Calculated properties

compound & symmetry & case & method & remark & result \\
\hline
MoV$_2$ & I4/mmm & (110)-oriented surface, 8.5 Å thin film & mBEEF & doubtful: it includes the strain energy of another functional's geometry & specific surface energy 2.65 J/m^2 \\
trigonal K$_2$SiH$_6$ & - & (11$\bar{2}$0)-oriented surface, 5.3 Å thin film & r2SCAN+D4 & doubtful: it includes the strain energy of another functional's geometry & specific surface energy 0.46 J/m^2 \\
Pd$_2$Pt$_{12}$MoV & I4/mmm & - & r²SCAN & - & volume 15.0 A^3/atom \\
KBrF$_4$ & I4/mcm & neutral interstitial F (F$_{i}$), pure-element reservoirs, 24-atom supercell & SevenNet-0 (machine-learned potential) & doubtful: it relaxed to a cell whose proportions differ from the given one's by over 8% & defect formation enthalpy ΔH$_f$ -0.28 eV \\